DFT results

formula & symmetry & case & theory & result \\
\hline
Ca3InN & Pm-3m & - & r²SCAN & rigidity modulus 38 GPa; tensile modulus 91 GPa \\
rhombohedral InMoS2 & R3m & - & r²SCAN & cell volume per atom 20.4 Å³/atom \\
Sm2BiTe & R-3m & - & r²SCAN & electrical resistivity at 300 K 28.9 micro-ohm cm \\
Rb2Ba2SbP & P-6m2 & - & r²SCAN & calculated energy gap 0.89 eV \\
(20-1)-oriented monoclinic PdV2S6 surface & C2/m & - & r2SCAN+rVV10 & E_surf 0.22 J m-2 \\
orthorhombic Zr4O5N2 & Fmm2 & temperature: 300 & r²SCAN & r2SCAN-BTE phonon thermal conductivity at room temperature, maximised over all directions 4.50 W m⁻¹ K⁻¹; mean κ_lat at room temperature with no phonon–isotope scattering (r2SCAN phonon BTE) 4.31 W m⁻¹ K⁻¹; 4ph scattering rate Γ_4ph normalised by the total rate for heat-carrying modes at room temperature (BTE with r2SCAN force constants) 12.0 %; r2SCAN BTE mean free path Λ_50 at 50% thermal conductivity accumulation at room temperature 78.4 nm; BTE-calculated LTC along the a axis at room temperature using r2SCAN 4.37 W m⁻¹ K⁻¹; κ_ph(300 K) parallel to b from the Peierls–Boltzmann equation at the r²SCAN level 4.50 W m⁻¹ K⁻¹ \\
tetragonal Ir2WO6 & P42/mnm & - & r2SCAN+U & total magnetic moment per atom 0.00 Bohr magnetons per atom \\
ScTaB4 & Immm & - & r²SCAN & lowest principal value of ρ_e-ph at room temperature from the r2SCAN functional 6.65 micro-ohm cm; ratio of the largest to the smallest principal resistivity calculated with r2SCAN 1.15; ρ_ph(77 K) from Ziman's formula with r2SCAN 0.54 micro-ohm cm; temperature coefficient of the phonon-limited resistivity at room temperature in r2SCAN 0.501 % per K; Drude mean free time of electrons at room temperature from the r2SCAN functional 34.1 fs; unscreened plasma frequency ω_p from the r²SCAN functional 4.51 eV \\
trigonal La8Ac3TlPo12 & P-3m1 & - & r²SCAN & ΔE_f -1.41 eV/atom \\
orthorhombic Be2GeN2 & Cmc21 & - & r²SCAN & density 3.72 g/cm³; decomposition energy ΔE_d (compound minus competing phases) 190 meV/atom; cohesive energy per atom 4.94 eV/atom \\
trigonal ordered MgTe0.75S0.25 & P3m1 & - & r2SCAN+rVV10 & hydrostatic piezoelectric charge coefficient 1.1 pC/N; minimum principal piezoelectric strain coefficient for a field along the polar axis -4.9 pC/N; highest piezoelectric charge constant in shear 16.1 pC/N; maximum thickness-shear electromechanical coupling coefficient k² 5.7 % \\
hexagonal SrAuHg4 & P-6 & - & r²SCAN & current spin polarization (I_maj − I_min)/(I_maj + I_min) 0.00 %; smallest unscreened plasma frequency for any polarisation direction 3.34 eV; largest principal plasma frequency 4.03 eV; ρλ product 21.7 10⁻¹⁶ Ω m²; best-axis ρλ product 18.5 10⁻¹⁶ Ω m²; resistivity times electron mean free path along the axis where the product is largest 23.7 10⁻¹⁶ Ω m² \\